[r2SCAN] hexagonal Cd1 Pb1 Yb1 (P6_3mc): density = 10.07 g/cm³, energy above competing phases = -18 meV/atom, cohesive energy = 2.44 eV/atom, states at Fermi level = 0.25 per eV per atom
[r2SCAN] cubic Fe2 Mn1 Si1 (Fm-3m): density = 7.49 g/cm³, energy above competing phases = 84 meV/atom, cohesive energy = 4.49 eV/atom, states at Fermi level = 0.58 per eV per atom
[r2SCAN] hexagonal In1 Li1 Zn1 (P6_3/mmc): density = 5.55 g/cm³, energy above competing phases = 61 meV/atom, cohesive energy = 2.03 eV/atom, states at Fermi level = 0.25 per eV per atom
[r2SCAN] orthorhombic Au1 Si1 Yb1 (Imm2): density = 11.29 g/cm³, energy above competing phases = -13 meV/atom, cohesive energy = 4.19 eV/atom, states at Fermi level = 0.52 per eV per atom